{"compound": "hexagonal Ba5Ga2Al3Sn", "space_group": "#187", "method": "r2SCAN+SOC", "remark": "doubtful", "average DOS within approximately ±0.4 eV of the Fermi level [states/eV per atom]": 0.348}
{"compound": "half-Heusler TiPtGe", "space_group": "F-43m", "system": "Lu substituting for Pt, 25% Lu", "method": "r²SCAN", "remark": "doubtful: the cell's symmetry or starting geometry may have kept it from a lower structure", "M_tot per cell [μB]": 1, "maximum atom-resolved spin moment [μB]": 0.194}
{"compound": "(110)-oriented B2 RhZn surface", "system": "slab thickness = 6.3 Å", "method": "r²SCAN", "E_vac − E_F [eV]": 4.9}
{"compound": "tetragonal TiTa3Mo4", "space_group": "#123", "system": "substitutional niobium on the tantalum site (Nb_Ta) (site 2 of 3), 1 of 12 replaced", "method": "r2SCAN+SOC", "remark": "doubtful: it includes the strain energy of another functional's geometry", "substitution energy [eV]": 0.1}